the first transition state in the aqueous cleavage of the Zr-O bond of Zr(OH)2F-OZr(OH)3 (a cluster model of ZrO2) by HF with H3O⁺, 3 further explicit waters, etchant at 1 mol/L, its parts already together, a path on which the metal first binds the new group; at this point: Zr-F forms by B3LYP-D4/C-PCM => length of the forming Zr–F bond 2.678 angstrom